Calculated properties

monoclinic F$_3$KOV (C2/m) by r2SCAN+U → B/G 1.68, longitudinal acoustic velocity 4.59 km s⁻¹, shear sound velocity 2.65 km s⁻¹, mean sound speed 2.94 km s⁻¹, Debye temperature T$_D$ 356 K, amorphous limit of the lattice thermal conductivity 0.91 W/m·K